First-principles data

formula; space group; method; electron DOS effective mass [m₀]; NC (300 K) [cm⁻³]; energy offset of the next same-spin conduction band [eV]; separation between Ec↑ and Ec↓ [eV]; hole DOS effective mass [m₀]; Nv at 300 K [cm⁻³]
C10H22CoN4O16P4; P-1, no. 2; r2SCAN+U+rVV10; 15; 1.4e+21; 0.24; 0.24; 14; 1.3e+21